| Crystal | Symmetry | System | Method | Remark | Result | experimental value |
|---|---|---|---|---|---|---|
| hexagonal YTlSeTe | P-6m2 | (11-20) facet, 6.3 Å thin film | DFT (PBEsol) | - | specific surface energy 0.59 J m-2 | - |
| monoclinic Ta2NbSbO10 | Pm | - | LAK | doubtful: it includes the strain energy of another functional's geometry | energy relative to the composition-weighted average of TaNbO5 and TaSbO5 in their Pmc21 forms 64.17 meV per atom | - |
| orthorhombic Sc2SiSe | Cmcm | - | DFT (LDA) | - | mean density of states in a window of roughly ±0.2 eV centred on E_F 0.492 states/eV per atom | - |
| tetragonal Sc2ZrAlC | P4/mmm | P_C, on 1 of 6 sublattice sites | DFT (r2SCAN) | - | a-axis length 4.529 Å; c-axis lattice parameter 4.605 Å; avg. dopant–NN distance (6 neighbors) 2.417 Å; volumetric strain based on volume per atom 3.770 % | - |
| LaO2 | C2/m | (010) surface, 8.2 Å film | hybrid DFT (HSE06) | - | specific surface energy 0.97 J m-2 | - |
| rhombohedral Mg2Zn3STe4 | R3m | (11-20) facet, 4.3 Å thin film | DFT (PBEsol) | - | electron affinity (EA) 3.01 eV | - |
| La3ZnN | - | (11-20)-cut slab, approximately 11 Å thick, indexed in the unit cell of the ordered structure | HISS | - | computed bandgap 0.00 eV | - |
| tetragonal AgAl4 | I4/mmm | Cd_Ag, on 1 of 5 sublattice sites | DFT (r2SCAN) | doubtful | mean density of states in a window of roughly ±0.4 eV centred on E_F 0.330 states/eV per atom | - |
| tetragonal PdTeI | P42/mmc | Co_Pd, on 1 of 8 sublattice sites | OFR2 | doubtful: it includes the strain energy of another functional's geometry | substitutional energy 0.14 eV | - |
| monoclinic hafnium tritelluride | P21/m | - | BEEF-vdW | - | mean density of states in a window of roughly ±0.4 eV centred on E_F 0.334 states/eV per atom | - |
| tetragonal IrRhGa8Al2 | I422 | - | PET-OMat-S (machine-learned potential) | - | B_0 94 GPa | - |
| WC-type VN | P-6m2 | - | DFT (r2SCAN) | - | a-axis length 2.731 Å; c-axis lattice parameter 2.639 Å; density 6.326 g/cm^3; average nearest-neighbor distance 2.056 Å; avg. distance from V to its 6 NNs 2.056 Å | VN (Fm-3m): density = 6 g/cm³ |